Simulation summary

With r2SCAN+rVV10, we obtain for a Ga atom (in C2H6GaO3; bonded to O and C, and to 2 O of the surface) of the adsorbed product of the step O-GaMe2* + O3 → O-GaMe(OOOMe)* (earlier: GaMe3 binds at O-H and loses Me as CH4) on α-cristobalite SiO2(101) surface with 4.9 single silanol groups per nm² (coverage 0.61 per nm²) (remark: the product may have lower forms) a d_Ga-O of 1.85 Å, a d_Ga-C of 1.92 Å, a shortest Ga–O bond length to the surface of 1.81 Å, a longest Ga–O bond length to the surface of 2.12 Å and a vertical distance above the highest heavy atom of the adsorbate-free surface of 1.0 Å.